DFT results

1. LuSeO3F (space group P-1), -1.5% biaxial strain in the (001) plane: DFT (r2SCAN) longest distance from O to its first shell of neighbours 1.733 Å, strain normal to the (001) plane -0.364 %
2. RbKC2O2 (space group Cmcm): hybrid DFT (HSE06) longest distance from O to its first shell of neighbours 1.299 Å
3. Bi2TeO6 (space group Cmce): DFT (r2SCAN) longest distance from O to its first shell of neighbours 2.350 Å
4. BiInO3 (space group Pna21), -0.8% uniaxial strain along [010]: DFT (r2SCAN) longest distance from O to its first shell of neighbours 2.528 Å, mean transverse strain 0.261 %
5. orthorhombic mercuric oxide, uniaxially strained by -1.6% along [010]: r2SCAN+D3(BJ) longest distance from O to its first shell of neighbours 2.067 Å, mean transverse strain 0.356 %
6. C6H12N2O8 (space group P-1): HSE06+D3 longest distance from O to its first shell of neighbours 1.254 Å
7. C28H30O2S2 (space group P-1): HSE06+D3 longest distance from O to its first shell of neighbours 1.216 Å
8. WTiIr2O8 (space group Cmm2), -0.5% biaxial strain in the (100) plane: DFT (r2SCAN) longest distance from O to its first shell of neighbours 2.065 Å, strain normal to the (100) plane 0.234 %
9. low-temperature orthorhombic NiLa2O4: DFT (PBEsol) longest distance from O to its first shell of neighbours 2.340 Å
10. lithium phosphate (space group Pnma), (010) plane strained biaxially by +3%: DFT (r2SCAN) longest distance from O to its first shell of neighbours 1.550 Å, strain normal to the (010) plane -2.361 %
11. In2CaSiO6 (space group Cc), P = 4 GPa: DFT (r2SCAN) longest distance from O to its first shell of neighbours 2.492 Å, change in volume -3.740 %
12. gallium niobate (space group C2/m), uniaxially strained by -0.75% along [100]: hybrid DFT (HSE06) longest distance from O to its first shell of neighbours 2.161 Å, mean transverse strain 0.246 %